Simulation summary

Q: What does DD-PBE0 on HSE06 geometries give for Ag on Zr's site in monoclinic ZrO2 (space group P21/c) (charge 0, spin 1/2, about C1 symmetry, nucleus: O with 1 Ag at 1.98 Å and 2 Zr at 2.10 to 2.15 Å, 2.77 Å from the atom with the most spin) (remark: a lower, rearranged state exists)?
A: The isotropic hyperfine interaction with the oxygen-17 nucleus is -6.30 MHz, the anisotropic part b of the ¹⁷O hyperfine interaction (A∥ = a<sub>iso</sub> + 2b) is -3.96 MHz, the electric quadrupole interaction constant eQV_zz/h of O-17 is -7.01 MHz and the integrated spin magnetization in the atom's Voronoi volume is 0.022 electrons.

Task: estimate the PBEsol on HSE06 geometries result for the Ga<sub>Mg</sub>–Li<sub>Mg</sub> complex in MgO (space group Fm-3m) (charge +1, spin 1/2, about Cs symmetry, nucleus: O with 6 Mg at 2.08 to 2.15 Å, 2.92 Å from the atom with the most spin, mean of 2 alike) (remark: HSE06, which gave the structure, may spread the hole too far).
Answer: isotropic hyperfine interaction with the oxygen-17 nucleus -1.34 MHz, anisotropic part b of the ¹⁷O hyperfine interaction (A∥ = a<sub>iso</sub> + 2b) -7.00 MHz, electric quadrupole interaction constant eQV_zz/h of O-17 -0.76 MHz and integrated spin magnetization in the atom's Voronoi volume 0.044 electrons

Q: What does r²SCAN on HSE06 geometries give for the La<sub>Hf</sub>–N<sub>O</sub> complex in ZrHfO<sub>4</sub> (space group Pc) (polar orthorhombic phase, Hf and Zr in alternate (001) planes, charge +1, spin 1/2, on the O site with 2 Hf and 2 Zr at a mean 2.19 Å, about C1 symmetry, nucleus: O with 2 Zr at 2.15 to 2.36 Å and 2 Hf at 2.18 to 2.33 Å, 2.57 Å from the atom with the most spin) (remark: this charge is never the stable one; in a test radical the isotropic part was over 25% off the all-electron value)?
A: The isotropic hyperfine interaction with the oxygen-17 nucleus is -15.0 MHz and the anisotropic part b of the ¹⁷O hyperfine interaction (A∥ = a<sub>iso</sub> + 2b) is -7.31 MHz.

Task: estimate the HSE06 result for the Ca<sub>Hf</sub>–Ta<sub>Hf</sub> complex in baddeleyite-type HfO<sub>2</sub> (charge 0, spin 1/2, about C1 symmetry, nucleus: O with 2 Hf at 2.04 to 2.11 Å, 1 O at 2.12 Å and 1 Ca at 2.35 Å, with the most spin) (remark: this charge is never the stable one).
Answer: isotropic hyperfine interaction with the oxygen-17 nucleus -46.9 MHz, anisotropic part b of the ¹⁷O hyperfine interaction (A∥ = a<sub>iso</sub> + 2b) -96.1 MHz, electric quadrupole interaction constant eQV_zz/h of O-17 -10.4 MHz, asymmetry parameter η 0.27, integrated spin magnetization in the atom's Voronoi volume 0.603 electrons and PAW-sphere s spin population of the atom 0.010 electrons

Q: What does DD-PBE0 on HSE06 geometries give for the F<sub>O</sub>–N<sub>O</sub> complex in α-Al<sub>2</sub>O<sub>3</sub> (space group R-3c) (charge -1, spin 1/2, about C1 symmetry, nucleus: O with 4 Al at 1.82 to 2.01 Å, 3.46 Å from the atom with the most spin) (remark: this charge is never the stable one)?
A: The isotropic hyperfine interaction with the oxygen-17 nucleus is -20.7 MHz, the anisotropic part b of the ¹⁷O hyperfine interaction (A∥ = a<sub>iso</sub> + 2b) is -1.26 MHz, the electric quadrupole interaction constant eQV_zz/h of O-17 is 1.99 MHz and the integrated spin magnetization in the atom's Voronoi volume is 0.022 electrons.

Q: What does DD-PBE0 on HSE06 geometries give for In on Ga's site next to Zn on Ga's site in beta-Ga2O3 (space group C2/m) (charge 0, spin 1/2, on the Ga site with 4 O at a mean 1.84 Å and the Ga site with 6 O at a mean 2.00 Å, about Cs symmetry, nucleus: O with 1 Zn at 2.02 Å and 2 Ga at 2.05 Å, with the most spin)?
A: The isotropic hyperfine interaction with the oxygen-17 nucleus is -52.8 MHz, the anisotropic part b of the ¹⁷O hyperfine interaction (A∥ = a<sub>iso</sub> + 2b) is -130 MHz, the electric quadrupole interaction constant eQV_zz/h of O-17 is -13.9 MHz and the integrated spin magnetization in the atom's Voronoi volume is 0.880 electrons.

Task: estimate the r²SCAN on HSE06 geometries result for the H<sub>i</sub>–H<sub>i</sub> complex in zircon-type ZrSiO<sub>4</sub> (charge -1, spin 1/2, about C1 symmetry, nucleus: O with 1 Si at 1.61 Å and 2 Zr at 2.18 to 2.27 Å, 2.27 Å from the atom with the most spin) (remark: this charge is never the stable one; in a test radical the isotropic part was over 25% off the all-electron value).
Answer: isotropic hyperfine interaction with the oxygen-17 nucleus -0.06 MHz and anisotropic part b of the ¹⁷O hyperfine interaction (A∥ = a<sub>iso</sub> + 2b) -1.77 MHz

Task: estimate the PBEsol on HSE06 geometries result for S on O's site next to interstitial Na in α-quartz SiO2 (space group P3221) (charge 0, spin 1/2, about C1 symmetry, nucleus: O with 2 Si at 1.61 Å, 3.63 Å from the atom with the most spin).
Answer: isotropic hyperfine interaction with the oxygen-17 nucleus -9.86 MHz, anisotropic part b of the ¹⁷O hyperfine interaction (A∥ = a<sub>iso</sub> + 2b) -1.13 MHz, electric quadrupole interaction constant eQV_zz/h of O-17 -5.08 MHz and integrated spin magnetization in the atom's Voronoi volume 0.025 electrons

Task: estimate the r²SCAN on HSE06 geometries result for Ru<sub>Ti</sub> in tetragonal TiSrO<sub>3</sub> (space group I4/mcm) (charge 0, spin 1, about C1 symmetry, nucleus: O with 1 Ti at 1.94 Å, 1 Ru at 1.99 Å and 4 Sr at 2.72 to 2.78 Å, 1.99 Å from the atom with the most spin) (remark: some of the distortion may be the host's own; in a test radical the isotropic part was over 25% off the all-electron value).
Answer: isotropic hyperfine interaction with the oxygen-17 nucleus -2.95 MHz and anisotropic part b of the ¹⁷O hyperfine interaction (A∥ = a<sub>iso</sub> + 2b) -4.17 MHz

Q: What does r²SCAN on HSE06 geometries give for the N<sub>O</sub>–H<sub>i</sub> complex in cubic Y<sub>2</sub>O<sub>3</sub> (space group Ia-3) (charge -1, spin 1/2, about C1 symmetry, nucleus: O with 4 Y at 2.21 to 2.28 Å, 4.42 Å from the atom with the most spin) (remark: this charge is never the stable one; in a test radical the isotropic part was over 25% off the all-electron value)?
A: The isotropic hyperfine interaction with the oxygen-17 nucleus is -17.1 MHz and the anisotropic part b of the ¹⁷O hyperfine interaction (A∥ = a<sub>iso</sub> + 2b) is -3.83 MHz.